Formula & Theory & E − E$_{start}$ [eV] \\
\hline
Si: the Si(001) surface with 1 Al and 3 N added, structure 9f3c71 & r2SCAN & -5.10 \\